Computed values

* TaNbCu2Al2 [Amm2]: DFT-r2SCAN ε2^inter(3 eV) 12, ε2^inter(5 eV) 9.3
* Au7InAl2 [I4/mmm, no. 139]: DFT-r2SCAN ε2^inter(3 eV) 5.8, ε2^inter(5 eV) 4.3
* titanium(I) fluoride (TiF) [R-3m, no. 166]: r²SCAN+U+rVV10 ε2^inter(3 eV) 11, ε2^inter(5 eV) 4.3
* Hf4AlC3 [P63/mmc, no. 194]: DFT-r2SCAN ε2^inter(0.5 eV) 38, ε2^inter(0.75 eV) 27, ε2^inter(1 eV) 18, ε2^inter(1.25 eV) 20, ε2^inter(1.5 eV) 19, ε2^inter(2 eV) 21
* filled skutterudite PrOs4P12: DFT-r2SCAN ε2^inter(3 eV) 11, ε2^inter(5 eV) 20
* Hf2MoCo [P4/mmm, no. 123]: DFT-r2SCAN ε2^inter(3 eV) 20, ε2^inter(5 eV) 13
* CaLa2InC [P4/mmm, no. 123]: DFT-r2SCAN ε2^inter(3 eV) 9.1, ε2^inter(5 eV) 7.4
* Ca5Zn4In [P4/mmm]: DFT-r2SCAN ε2^inter(3 eV) 5.8, ε2^inter(5 eV) 4.1
* Sc5SnTe5 [C2/m, no. 12]: r²SCAN+rVV10 ε2^inter(3 eV) 10, ε2^inter(5 eV) 7.3
* Sr2Pd4InBi3 [P-4m2, no. 115]: r²SCAN+rVV10 ε2^inter(0.5 eV) 76, ε2^inter(0.75 eV) 42, ε2^inter(1 eV) 24, ε2^inter(1.25 eV) 21, ε2^inter(1.5 eV) 17, ε2^inter(2 eV) 7.4
* C [R-3m]: r²SCAN+rVV10 ε2^inter(0.5 eV) 16, ε2^inter(0.75 eV) 12, ε2^inter(1 eV) 8.4, ε2^inter(1.25 eV) 7.5, ε2^inter(1.5 eV) 6.6, ε2^inter(2 eV) 5.5
* Cu2Au7Al2 [C2/m, no. 12]: DFT-r2SCAN ε2^inter(0.5 eV) 99, ε2^inter(0.75 eV) 58, ε2^inter(1 eV) 37, ε2^inter(1.25 eV) 24, ε2^inter(1.5 eV) 17, ε2^inter(2 eV) 8.7
* Ca3AgZn [P21/m, no. 11]: DFT-r2SCAN ε2^inter(3 eV) 2.6, ε2^inter(5 eV) 2.9
* Sr2RhGa7 [P-4m2, no. 115]: DFT-r2SCAN ε2^inter(3 eV) 14, ε2^inter(5 eV) 7.7
* Ni4Cu3Ga2 [P-3m1, no. 164]: DFT-r2SCAN ε2^inter(3 eV) 8.5, ε2^inter(5 eV) 7.4
* Mg2Ag2Au5 [P-1]: DFT-r2SCAN ε2^inter(0.5 eV) 95, ε2^inter(0.75 eV) 57, ε2^inter(1 eV) 42, ε2^inter(1.25 eV) 20, ε2^inter(1.5 eV) 11, ε2^inter(2 eV) 6.4